Simulation summary

crystal  case  functional  remark  result
extra Na atom in organosilicate low-k glass (SiCOH) with one methyl group bonded to each Si  charge 0, mean over cells' lowest sites  DD-PBE0 on r2SCAN geometries  not checked against measurements; the glass is a bond-switching model  solution energy relative to an isolated Na atom 0.19 eV
gas-phase ion-pair formation e⁻ + ReO3(OMe) → ReO3⁻ + OCH3⁺ (rearranged) + e⁻  -  CCSD(T)//ωB97X-D3(BJ)  not checked against measurements; some of this molecule's thresholds have a large triples correction  thermochemical reaction threshold ΔE(0 K) 7.84 eV